We ran DFT (r2SCAN) on HfZr3C4 (space group Pm-3m) and found that its cell volume per atom is 13 Å3/atom.